The recoil ejection of Al from the surface of bare (101̄0)-oriented AlN surface (kick 25° from the outward normal at a random open azimuth to the Al atom with 3 Al-N bonds to the surface, 0.21 Å below the highest atom, 0.93 nm² cell at 0 K, single trajectory after a 15.51 eV recoil) was studied in r2SCAN molecular dynamics, where its greatest force pulling the Al back equals 4.87 eV/Å, its rise of the Al at the greatest force equals 0.90 Å, its angle of its flight from the normal (as the Al comes clear) equals 51 degrees, its kinetic energy of its lateral motion (as the Al comes clear) equals 1.69 eV, its kinetic energy of the slab (as the Al comes clear) equals 0.97 eV and its largest displacement in the slab (as the Al comes clear) equals 0.53 Å.